Calculated properties

## sodium hydride (space group #194)
r2SCAN meta-GGA results
modulus of elasticity in shear: 18 GPa
elastic modulus (E): 43 GPa

## ErFeC (space group P42/mmc)
r2SCAN meta-GGA results
modulus of elasticity in shear: 65 GPa
elastic modulus (E): 166 GPa

## TlAgBi2SnSe2S3 (space group #160)
r²SCAN+rVV10 results
modulus of elasticity in shear: 17 GPa
elastic modulus (E): 47 GPa

## intermetallic Er3MgHg4 (space group #229)
DFT-LDA results
modulus of elasticity in shear: 40 GPa
elastic modulus (E): 104 GPa

## aluminum tungsten oxide Al6W3O16 (space group #2)
r²SCAN+U results
modulus of elasticity in shear: 114 GPa
elastic modulus (E): 290 GPa

## Ag2Ge2Sb2Se5S (space group Pc)
r2SCAN meta-GGA results
modulus of elasticity in shear: 14 GPa
elastic modulus (E): 36 GPa

## GaAsO4 (space group I41md)
r2SCAN meta-GGA results
modulus of elasticity in shear: 115 GPa
elastic modulus (E): 292 GPa

## Mg2Ti3WN6 (space group R3m)
r2SCAN meta-GGA results
modulus of elasticity in shear: 183 GPa
elastic modulus (E): 445 GPa